Computed values

At the r2SCAN+U and HSE06 level, MnSeO4 in Pnma shows an ε∞ of 3.05, a phonon contribution to the static permittivity of 6.26, a RI of 1.75, a refractive index anisotropy (Δn) of 0.025, a reflectivity below the band gap of 0.074 and an electronic part of the polarisability (αel) of 7.89 Å³ per formula unit.
According to HSE06 hybrid DFT, V5Ti3O16 in Cm, no. 8 has an ε∞ of 5.78, a RI of 2.40, a refractive index anisotropy (Δn) of 0.192, a reflectivity below the band gap of 0.170 and an electronic part of the polarisability (αel) of 38.5 Å³ per formula unit.
According to HSE06 hybrid DFT, FeMg3O4 in P21/m, no. 11 has an ε∞ of 3.37, a RI of 1.84, a refractive index anisotropy (Δn) of 0.035, a reflectivity below the band gap of 0.087 and an electronic part of the polarisability (αel) of 8.05 Å³ per formula unit.
According to HSE06 hybrid DFT, thortveitite (Sc2Si2O7) in C2/m has an ε∞ of 3.16, a RI of 1.78, a refractive index anisotropy (Δn) of 0.064, a reflectivity below the band gap of 0.078 and an electronic part of the polarisability (αel) of 12.6 Å³ per formula unit. When it is measured, the refractive index is 1.754 (at 589 nm, least principal value).
At the HSE06 hybrid DFT level, Ba2GeO4 in Pnma, no. 62 shows an ε∞ of 2.92, a RI of 1.71, a refractive index anisotropy (Δn) of 0.022, a reflectivity below the band gap of 0.069 and an electronic part of the polarisability (αel) of 12.9 Å³ per formula unit. In experiments on it, the refractive index is 1.83 (orthorhombic, at 589 nm, least principal value).
At the r2SCAN meta-GGA level, KAl(CO3)(OH)2 in Cmcm shows an ε∞ of 2.40, a phonon contribution to the static permittivity of 3.19, a RI of 1.55, a refractive index anisotropy (Δn) of 0.131, a reflectivity below the band gap of 0.046 and an electronic part of the polarisability (αel) of 8.03 Å³ per formula unit. Experimentally, KAl(CO3)(OH)2 (Cmcm) has a refractive index of 1.544 (at 589 nm, greatest principal value).
According to r2SCAN meta-GGA, ScTeO3F in Pnna, no. 52 has an ε∞ of 3.66, a phonon contribution to the static permittivity of 8.57, a RI of 1.91, a refractive index anisotropy (Δn) of 0.060, a reflectivity below the band gap of 0.098 and an electronic part of the polarisability (αel) of 9.96 Å³ per formula unit.
At the r2SCAN+U and HSE06 level, MnNiO2F2 in P2/c, no. 13 shows an ε∞ of 4.34, a phonon contribution to the static permittivity of 4.49, a RI of 2.08, a refractive index anisotropy (Δn) of 0.403, a reflectivity below the band gap of 0.124 and an electronic part of the polarisability (αel) of 7.63 Å³ per formula unit.